Calculated properties

PBEsol predicts that Zr6Ge2N (No. 162) (+2% biaxial strain parallel to (11-20), zero out-of-plane strain) has a computed band gap of 0.00 eV.